Crystal, Symmetry, System, Method, Result
GeSc2Se2Te2, -, two-dimensional crystal, HSE06, calculated band gap 0.00 eV
AlB2N2P, P3m1, -, r²SCAN, volume 9.6 Å³ per atom